compound  space group  system  experimental value  theory  remark  electron effective mass [m_e]
TiGe2O6  C2  -3% biaxial strain in the (010) plane  -  DFT (PBE)  -  1.22
trigonal Ti<sub>2</sub>ZrS<sub>6</sub>  P-3m1, #164  in the ZrSn<sub>2</sub>S<sub>6</sub> lattice  -  DFT (r2SCAN)  -  0.53
monoclinic In<sub>8</sub>Te<sub>3</sub>Se<sub>3</sub>S<sub>2</sub>  Pm, #6  -  -  r2SCAN+D3(BJ)  -  0.12
trigonal ordered ZnS<sub>0.5</sub>Se<sub>0.5</sub>  P3m1, #156  -  -  PW91  -  0.14
monoclinic Al<sub>2</sub>In<sub>4</sub>P<sub>5</sub>As  Pm, #6  -  -  DFT (PBE)  -  0.08
orthorhombic BiNbO<sub>4</sub> (bismuth niobate)  Cmmm, #65  -  -  DFT (PBE)  -  0.57
W3MoS3Se5  P3m1  -  -  PBE+D3(BJ)  -  0.64
monoclinic AlGa<sub>2</sub>In<sub>2</sub>P<sub>5</sub>  Cm, #8  -  -  DFT (PBEsol)  doubtful  0.11
ZrTiO4  Cmmm  -  -  DFT (PBEsol)  doubtful  0.91
cubic Si<sub>3</sub>N<sub>4</sub> (silicon nitride)  Fd-3m, #227  in the Ge<sub>3</sub>N<sub>4</sub> lattice  Si3N4 (amorphous): electron mass = 0.5 m_e (film, approximate value)  DFT (PBE)  -  0.39
monoclinic ordered Ge<sub>0.25</sub>Si<sub>0.75</sub>O<sub>2</sub>  C2/m, #12  +1.5% equibiaxial strain in (100)  -  DFT (LDA)  -  0.47
tetragonal Pb<sub>2</sub>Cs<sub>2</sub>Cl<sub>3</sub>I<sub>3</sub>  P-4m2, #115  -  -  DFT (PBE)  -  0.51